Simulation summary

* Ag7S2F2 (C2/m): DFT (r2SCAN) wavelength of the reflectance dip 670 nm, reflectance at the local minimum of the reflection spectrum 23 %
* CoPtS4 (C2/m): r2SCAN+rVV10 avg. Bader vol. (Co) 9.2 Å^3, avg. Bader vol. (Pt) 15.6 Å^3, avg. Bader vol. (S) 18.3 Å^3